Ge1 Rh2 Zn1 (P4/mmm, tetragonal) | HSE | DOS within ~0.4 eV of EF: 0.293 states/eV per atom
Al1 B1 Ga2 P4 (P3m1, trigonal), S at the P position (next to 1 Al and 3 Ga), 1 of 16 replaced | r2SCAN+rVV10 | substitution energy E_sub: 0.25 eV